Crystal, Symmetry, System, Method, Remark, Result
AuSn, "P63/mmc, hexagonal", "slip by 1/3[2-1-10] on the (01-11) plane, cut between adjacent atomic planes with a spacing of 1.30 Å", LDA on r2SCAN geometries, not checked against measurements, γ_usf with in-plane atomic positions held fixed and relaxation along the plane normal 835 mJ/m²
ion-pair process e⁻ + Mn(CO)2 → [Mn(CO)]⁻ + [CO]⁺ + e⁻ (gas phase), -, -, ωB97M-V//ωB97X-D3(BJ), not checked against measurements; spin-contaminated, thermochemical threshold at 0 K 14.07 eV
bare Rh(111) slab, -, "Zr atom (bonded to 4 N, and to 3 Rh of the surface) of intact adsorbed Zr(NMe2)4, surface concentration Γ = 1.01 nm⁻²", r2SCAN+rVV10, -, d_min(Zr–N) 2.11 Å; length of the longest zirconium–nitrogen bond 2.17 Å; shortest Zr–Rh bond length to the surface 2.77 Å; maximum Zr–Rh bond distance to the substrate 2.83 Å; height z (z = 0 at the top heavy atom of the adsorbate-free surface) 2.5 Å
"BuOH adsorbed on Co(0001), with a full layer of H in fcc hollows", -, "non-dissociative adsorption, θ = 1.19 nm⁻²", r2SCAN+rVV10, -, shortest nonbonded H···Co distance between adsorbate H and surface Co 2.93 Å
"adsorbate-free W(110) against model SiOCH (methylated a-SiO2, 2.8 Si-bound CH3 and 1.4 OH per square nanometre)", -, "initial uptake of bis(ethylcyclopentadienyl)ruthenium after the inhibitor 3-hexyne (100 Pa; a full layer wherever it stays), p_precursor = 10 Pa", transition-state theory on optB88-vdW//r2SCAN+rVV10 (no better than guessing on published processes), "r2SCAN+rVV10 missed its lab check on sticking probabilities; first steps on ideal surfaces, not a film's selectivity; one patch of a glass that a learned potential made; the limits are for a further step that takes 1 s or no time; the slab may have a lower form; this approach missed its lab check on selectivity; uptake on SiOCH may be too high; uptake on W(110) is rough", lower limit of log_10[R_uptake(W(110))/R_uptake(SiOCH)] at 150 °C -3.4; upper limit of log10 of the uptake rate on W(110) over that on SiOCH at 150 °C 0.3
BaRh2Ge2, "I4/mmm, tetragonal", crystal structure from r2SCAN, HSE06 + Boltzmann transport with a constant mean free path, not checked against measurements, "three-axis average of the transverse orbital MR at a field-mean free path product of 100 T nm 0.53 %; three-axis average of the transverse orbital MR at a field-mean free path product of 1000 T nm 16 %; longitudinal orbital magnetoresistance Δρ/ρ at Bℓ = 100 T nm, averaged over three axes 0.15 %; longitudinal orbital magnetoresistance Δρ/ρ at Bℓ = 1000 T nm, averaged over three axes 4.7 %"
dissociation step *CH3C(CH)N → *CH3CN + *CH on the (110) facet of Mo, -, -, RPBE//rev-vdW-DF2, -, activation barrier relative to the adsorbed reactant 0.69 eV
gas-phase ion-pair dissociation e⁻ + MoClI → MoI⁺ + Cl⁻ + e⁻, -, -, r2SCAN-D4//ωB97X-D3(BJ), not checked against measurements, thermochemical threshold at 0 K 8.16 eV
otherwise H-covered 4H-SiC(0001) with bilayer steps, -, "reaction SiH2Cl2(g) → SiHCl2* + H* (dissociative adsorption; SiHCl2 goes to the C atom and H to the Si atom) at an atom of a step's edge and a top atom bonded to it (bare C and bare Si), 2.62 nm² cell", rev-vdW-DF2//r2SCAN+rVV10, not checked against measurements, adsorption energy before reaction (negative if bound) -0.61 eV; energy change on going from the separated reactants to the product -2.49 eV
HfO2/SiO2 on Si(110), -, Hf atom (bonded to 6 O at 1.97 to 2.26 Å; bonded to the added O; 0.3 Å into the amorphous SiO2 from the SiO2/HfO2 interface nearest the channel's lower face) at interstitial O (charge -2; 0.8 Å into the amorphous HfO2 from the SiO2/HfO2 interface nearest the channel's lower face) in a stack, HSE06 ΔSCF, atoms' shifts narrowly missed their lab check; one small model of the interface; includes a wider rearrangement of the stack; a final state kept from drawing electrons into an empty level; the frozen core made Hf's shifts 21% too large in test molecules; includes this model's interface dipole, "Hf 4f BE shift (reference: mean peak position inside the amorphous HfO2, defect absent) -0.30 eV"
L12 MgAg3, "Pm-3m, cubic", -, TASK, not checked against measurements, ρ₀λ product (constant mean free path approximation) 8.69 ×10⁻¹⁶ Ω m²
vacant O site near the boundary between non-crystalline SiO2 and non-crystalline InGaZnO4, -, "1.2 Å into the amorphous InGaZnO4 from interface 2, total charge +2, reaction: H in the O vacancy + H on a nearby anion → the vacancy + H2", HISS + transition-state theory with a kT/h prefactor, "one path at one site in one model; the bonds that change differ from those named; an end point may not be fully relaxed; may include a change elsewhere in the stack; more than one step, with one saddle converged; the reactants have a lower arrangement; not checked against measurements", "log10 k_f (k_f in s⁻¹, ZPE-corrected) at 125 °C 2.3; log10 k_f (k_f in s⁻¹, ZPE-corrected) at 400 °C 6.9"
OH-terminated amorphous Al2O3 (7.2 OH nm⁻²), -, "reaction O-H* + WCl5 → O-WCl4* + HCl, 1.11 nm² supercell", rev-vdW-DF2//r2SCAN+rVV10, not checked against measurements; one patch of a glass that a learned potential made; the slab has a lower form, "energy change of reaction from isolated reactants to adsorbed products -1.89 eV; ΔE, separated reactants → separated products -1.47 eV; byproduct desorption energy, E_des 0.42 eV"
YCu2Si2, "I4/mmm, tetragonal", -, r2SCAN + Boltzmann transport, this method missed its lab check, "EMFP at 295 K, ∥ a (ρλ product / phonon-limited resistivity) 17.2 nm; EMFP at 295 K, ∥ c (ρλ product / phonon-limited resistivity) 14.6 nm; λ_e along a (current-weighted, T = 295 K) 18.2 nm; λ_e along c (current-weighted, T = 295 K) 15.3 nm"
baddeleyite-type hafnium oxide, -, "carbon interstitial defect (C_i), N↑ − N↓ equivalent to 1 μB at q = -1 and 0 μB at q = -2, higher-lying local minimum at q = -1", HSE06, one charge is never the lowest (negative U), (−/2−) charge transition level above the VBM 3.39 eV; (−/2−) charge transition level below the CBM 2.33 eV
elementary step Mo(NH)Cl2* → Mo(NH)Cl* + Cl* on β-Mo2N(001) (Mo/N termination), -, -, harmonic transition-state theory on optB88-vdW//rev-vdW-DF2, the same calculation in rev-vdW-DF2 missed its lab check on barriers, "log10 of the forward rate coefficient in s⁻¹ at 200 °C 12.5; log10 of the forward rate coefficient in s⁻¹ at 300 °C 12.4; log10 of the forward rate coefficient in s⁻¹ at 400 °C 12.4; lg(k_rev/s⁻¹) at 300 °C, site-normalised, unit coverages 9.1"
molybdenum phosphide, "P-6m2, hexagonal", "substrate-free layer, 4.93 nm thick, parallel to the (0001) plane, 31 atomic layers thick, Mo-terminated top and bottom, current in the [1-100] direction at 300 K", PBEsol on rescaled r2SCAN geometries, not checked against measurements, Sharvin conductance per width G_Sh/W at a Fermi-level offset of -0.2 eV 38.3 G₀/nm; Sharvin conductance per width G_Sh/W at a Fermi-level offset of -0.1 eV 38.8 G₀/nm; Sharvin conductance per width G_Sh/W at a Fermi-level offset of +0.1 eV 36.7 G₀/nm; Sharvin conductance per width G_Sh/W at a Fermi-level offset of +0.2 eV 35.8 G₀/nm
"Y,Nb-codoped polar orthorhombic HfO2 (Pca2₁) with 12.5% Y and 12.5% Nb on the cation sites", -, "mechanically free, single Hf24Y4Nb4O64 SQS, monodomain, long axis as 1, polarization as 3, sign of P taken from the fluorite reference", PBEsol, not checked against measurements, e33 -1.53 C/m2; e31 -1.91 C/m2; e32 -1.58 C/m2; e15 -0.29 C/m2; e24 0.80 C/m2
single Cu adatom on C2/m CuAl(20-1) with mixed Al/Cu termination, -, "ideal cut, cell with β = 125°", PBEsol + transition-state theory with r2SCAN vibrations, "the same calculation in r2SCAN missed its lab check on pure metals' adatoms; a lower path may exist; a lower form of the defect may exist; another, rearranged cut of this plane is lower; this ideal face wouldn't be stable in equilibrium", "log10 of the defect diffusion coefficient in cm²/s at 300 °C perpendicular to [0-10] -13.8; log₁₀ δD (surface mass transport, cm³/s, 100 °C, across [0-10], stoichiometric) -31.9; log₁₀ δD (surface mass transport, cm³/s, 300 °C, across [0-10], stoichiometric) -24.0; log₁₀ δD (surface mass transport, cm³/s, 400 °C, across [0-10], stoichiometric) -21.8"
low-density a-InGaZnO4 model with ρ = 5.53 g·cm⁻³, -, "O atom (neighbours Ga at 1.83 Å (which has 4 O), Ga at 1.85 Å (4 O), Zn at 2.06 Å (4 O)), quenched structure 8, no defects", r2SCAN, not checked against measurements; a learned potential made the glass, "O 1s binding energy shift in the initial-state approximation, relative to the O mean in the pristine film 0.09 eV"
gaseous TiCl⁻, -, "triplet, anion of: titanium monochloride", B2GP-PLYP-D3(BJ)//ωB97X-D3(BJ), "the singlet is spin-contaminated, so the true gap is probably about twice this", triplet-to-singlet electronic energy change 0.52 eV
OH-terminated amorphous SiO2 (4.1 OH nm⁻²), -, "reaction [C2H3O2]* + Mo(NtBu)2(NMe2)2 → NMe2* + [C2H3O2]Mo(NtBu)2(NMe2) (Mo(NtBu)2(NMe2)2 = bis(tert-butylimido)bis(dimethylamido)molybdenum) at a full inhibitor layer of acetic acid (bound by AcOH + OH* → C2H3O2* + H2O; 3.4 per nm²), 1.45 nm² supercell", ωB97M-V//r2SCAN+rVV10, "not checked against measurements; from a constrained structure, not a true saddle; one patch of a glass that a learned potential made; the slab has a lower form", TS energy relative to separated reactants 0.17 eV; activation barrier from the adsorbed state 1.15 eV
ion-pair process e⁻ + Ni(C2H4)(CO)3 → [Ni(CO)3]⁻ + [C2H4]⁺ + e⁻ (gas phase), -, -, r2SCAN-D4//ωB97X-D3(BJ), not checked against measurements, thermochemical threshold at 0 K 9.58 eV
clean C54-TiSi2(001) surface, -, "reaction Hf(NMe2)4 → C8H23HfN4* + H* (by C-H scission; Hf(NMe2)4 = tetrakis(dimethylamido)hafnium) at a full inhibitor layer of aniline (bound by aniline → C6H6N* + H*; 4.5 per nm²), less one molecule per cell,, 1.57 nm² supercell", r2SCAN+rVV10, "other bonds change too; the inhibitors move aside, over an unknown barrier; the slab has a lower form", interatomic distance between the reacting carbon and hydrogen atoms at the transition state 1.92 Å; interatomic distance between the reacting hydrogen and titanium atoms at the transition state 1.87 Å; interatomic distance between the reacting carbon and silicon atoms at the transition state 3.95 Å